Computed values

HISS predicts that F_O in low-density a-InGaZnO4 (5.53 g/cm³) (parent site O, CN = 3: Ga (1.85 Å), Zn (1.87 Å), Zn (1.97 Å)) (remark: a learned potential made the glass; not checked against measurements; one site in one model; may include the glass's own relaxation) has a Fermi level, counted upwards from the conduction band minimum, at which the ion takes two electrons and parts into a neutral O vacancy and a distant ion (charge +1) of 0.66 eV.